DFT results

Rb4NiSbCl12 in Cmmm was studied in r2SCAN+U+rVV10 shifted to the HSE06 gap, where its long-wavelength index of refraction equals 2.06, its optical permittivity ε_opt equals 4.23, its RI at 589 nm equals 1.58, its optical anisotropy Δn in the long-wavelength limit equals 0.279, its birefringence Δn at 589 nm equals 0.746 and its photon energy hν at the 1 per micron onset of direct absorption equals 1.28 eV.